the BFe$_{2}$Ni (121) surface (I$\bar{4}$) was studied in r2SCAN, where its surface energy equals 2.62 J/m².